GFN1-xTB (tight binding) run on HfZr3S6 (C2/m), C substituting for S (site 2 of 2), 1 in 18 (remark: doubtful: the cells may differ in a second way, such as a distortion that only some of them made, so their differences needn't come from the stated change) finished: electronic DOS in a window of about ±0.4 eV centered on the Fermi energy = 1.780 states/eV per atom
DFT-PBEsol run on Au1 Ni3 (I4/mmm), Li replacing Ni (LiNi) (site 1 of 2), 4.17% Li finished: electronic DOS in a window of about ±0.4 eV centered on the Fermi energy = 1.452 states/eV per atom, near-EF spin polarization = -56.62 %, highest spin magnetic moment among all atomic sites = 0.562 Bohr magnetons
optB88-vdW run on Cl1 Mo3 Se7 Ta1 (Cm), far pair finished: electronic DOS in a window of about ±0.4 eV centered on the Fermi energy = 0.321 states/eV per atom
DFT-r2SCAN run on B11 TiAu, Zn replacing Ti (ZnTi), 1 in 16 finished: electronic DOS in a window of about ±0.4 eV centered on the Fermi energy = 0.616 states/eV per atom
DFT-PBEsol run on Al8 Co1 Ru7 (Cmmm), neutral antisite Co on the Ru sublattice (CoRu) (site 1 of 4), 32-atom cell finished: electronic DOS in a window of about ±0.4 eV centered on the Fermi energy = 0.748 states/eV per atom
optB88-vdW run on Mg1 N1 Sc3 (P1) finished: electronic DOS in a window of about ±0.4 eV centered on the Fermi energy = 0.996 states/eV per atom
r²SCAN+SOC run on A15 Nb3Ir, Na replacing Nb (NaNb), 1 in 24 finished: electronic DOS in a window of about ±0.4 eV centered on the Fermi energy = 0.639 states/eV per atom
DFT-PBEsol run on Al1 N1 Ti2 (P63/mmc), Pt replacing Al (PtAl), 25% Pt finished: electronic DOS in a window of about ±0.4 eV centered on the Fermi energy = 0.495 states/eV per atom
DFT-r2SCAN run on Ba2 O5 Ti2 (P4/mmm), Mn replacing Ti (MnTi), 1 in 8 finished: electronic DOS in a window of about ±0.4 eV centered on the Fermi energy = 0.240 states/eV per atom, near-EF spin polarization = -32.65 %, total spin magnetic moment of the cell = 1.044 Bohr magnetons, highest spin magnetic moment among all atomic sites = 4.137 Bohr magnetons
DFT-r2SCAN run on phi-Mn3Al10, Re replacing Mn (ReMn), 1 in 6 finished: electronic DOS in a window of about ±0.4 eV centered on the Fermi energy = 0.386 states/eV per atom, near-EF spin polarization = -11.68 %, total spin magnetic moment of the cell = 9.568 Bohr magnetons, highest spin magnetic moment among all atomic sites = 2.257 Bohr magnetons
r²SCAN+rVV10 run on Al1 Ga1 Ni8 Sb2 Zr4 (C2/m) finished: electronic DOS in a window of about ±0.4 eV centered on the Fermi energy = 0.501 states/eV per atom, mixing enthalpy with respect to P-3m1 Zr2Ni4GaSb and P-3m1 Zr2Ni4AlSb = -0.237 meV/atom
DFT-r2SCAN run on Pt1 Rh3 (I4/mmm), neutral Rh vacancy (VRh) (site 2 of 2), 32-atom cell finished: electronic DOS in a window of about ±0.4 eV centered on the Fermi energy = 1.459 states/eV per atom
DFT (LDA) run on Mo3 S6 Se2 Ti1 (Pmm2), neutral antisite Mo on the Ti sublattice (MoTi), 48-atom cell finished: electronic DOS in a window of about ±0.4 eV centered on the Fermi energy = 0.289 states/eV per atom
HISS run on Cu3 Ge4 In1 Sr2 (P-4m2) finished: electronic DOS in a window of about ±0.4 eV centered on the Fermi energy = 0.247 states/eV per atom
r²SCAN+D3(BJ)-ATM run on Hf4TaC3N2 (Cm), neutral Hf vacancy (site 2 of 4), 30-atom cell finished: electronic DOS in a window of about ±0.4 eV centered on the Fermi energy = 0.181 states/eV per atom
HISS run on Ga1 In6 Se1 Te6 (Cm) finished: electronic DOS in a window of about ±0.4 eV centered on the Fermi energy = 0.366 states/eV per atom
MS2 run on Al3 Ni1 Ti1 (Cmcm) finished: electronic DOS in a window of about ±0.4 eV centered on the Fermi energy = 0.642 states/eV per atom
DFT-PBEsol run on Ta3Nb4C3N4 (P3m1) finished: electronic DOS in a window of about ±0.4 eV centered on the Fermi energy = 0.450 states/eV per atom
DFT-HSE06 run on Au1 Pd2 (I4/mmm), Zr replacing Au (ZrAu), 1 in 9 finished: electronic DOS in a window of about ±0.4 eV centered on the Fermi energy = 0.612 states/eV per atom
r²SCAN+rVV10 run on Al1 Ga1 Ni1 Y1 (Cmc21) finished: electronic DOS in a window of about ±0.4 eV centered on the Fermi energy = 0.399 states/eV per atom, mixing enthalpy with respect to Cmcm YNiGa2 and Cmcm YNiAl2 = 0.135 meV/atom
r²SCAN+SOC run on Hf2 N3 Ti1 (P21/m) finished: electronic DOS in a window of about ±0.4 eV centered on the Fermi energy = 0.345 states/eV per atom
DFT (LDA) run on C1 Hf1 N1 Nb1 (P3m1) finished: electronic DOS in a window of about ±0.4 eV centered on the Fermi energy = 0.342 states/eV per atom
DFT-PBEsol run on Nb2RhCo (P4/mmm), neutral Nb-on-Co antisite, 32-atom cell finished: electronic DOS in a window of about ±0.4 eV centered on the Fermi energy = 0.944 states/eV per atom
DFT-r2SCAN run on Sr5Au2Ag (Fmmm), Cu substituting for Au (site 2 of 2), 1 in 8 finished: electronic DOS in a window of about ±0.4 eV centered on the Fermi energy = 0.628 states/eV per atom
vdW-DF2 run on Co1 Ge2 Pt1 (P21/m), Ru replacing Co (RuCo), 1 in 8 finished: electronic DOS in a window of about ±0.4 eV centered on the Fermi energy = 0.353 states/eV per atom
DFT-PBEsol run on Al2 Ir1 Mg4 Pt1 (P-6m2) finished: electronic DOS in a window of about ±0.4 eV centered on the Fermi energy = 0.446 states/eV per atom
DFT-PBEsol run on ordered LaIn0.5Ga0.5 (P4/mmm), Sn replacing Ga (SnGa), 1 in 8 finished: electronic DOS in a window of about ±0.4 eV centered on the Fermi energy = 0.702 states/eV per atom
DFT-PBEsol run on Mg1 Y1 Zn1 (P31m), Al replacing Mg (AlMg), 1 in 9 finished: electronic DOS in a window of about ±0.4 eV centered on the Fermi energy = 0.703 states/eV per atom
DFT-PBEsol run on Cu2 Mg1 S4 Sb1 (I-42m), neutral antisite Sb on the Mg sublattice (SbMg), 32-atom cell finished: electronic DOS in a window of about ±0.4 eV centered on the Fermi energy = 0.323 states/eV per atom
DFT-PBEsol run on Hf1 Ru3 Sc2 (P-3m1) finished: electronic DOS in a window of about ±0.4 eV centered on the Fermi energy = 0.677 states/eV per atom
DFT-r2SCAN run on Co3 Fe1 Sc2 (R-3m), Au replacing Fe (AuFe), 1 in 4 finished: electronic DOS in a window of about ±0.4 eV centered on the Fermi energy = 0.816 states/eV per atom, near-EF spin polarization = -45.72 %, highest spin magnetic moment among all atomic sites = 2.618 Bohr magnetons
DFT-PBEsol run on Co3 Si5 Zr2 (C2/c), Al replacing Si (AlSi) (site 1 of 3), 1 in 20 finished: electronic DOS in a window of about ±0.4 eV centered on the Fermi energy = 0.392 states/eV per atom, near-EF spin polarization = -1.18 %, total spin magnetic moment of the cell = 0.956 Bohr magnetons, highest spin magnetic moment among all atomic sites = 0.285 Bohr magnetons